Calculated properties

Compound, Case, Functional, Remark, "Initial-state C 1s core-level binding energy shift relative to the pristine crystal, averaged over 2 atoms at 1.9 Å from the defect center (lower value of 2 inequivalent site types at that distance) [eV]", "C 1s BE shift vs. defect-free bulk in the initial-state approximation (single atom 1.9 Å from the defect centre, higher-valued of 2 environments at this distance) [eV]", "Initial-state C 1s ΔBE referenced to the defect-free host (1 atom, distance to defect center 3.6 Å, algebraic minimum over 2 nonequivalent sites at that distance) [eV]", "Mean C 1s BE shift vs. defect-free bulk in the initial-state approximation (2 atoms 3.6 Å from the defect centre, higher-valued of 2 groups at this distance) [eV]", "Initial-state C 1s BE shift vs. the perfect crystal (avg. of 2 atoms, 4.7 Å from defect center) [eV]", Initial-state ΔBE(C 1s) vs. defect-free crystal (single atom at r = 4.9 Å from defect center) [eV]
4H-carborundum, "complex of interstitial H and a P substitutional on C, polytype 4H, defect charge 0, C position with 4-fold Si coordination at 1.89 Å", r2SCAN meta-GGA, such values missed their lab check, -0.33, -0.10, -0.29, -0.08, -0.23, 0.15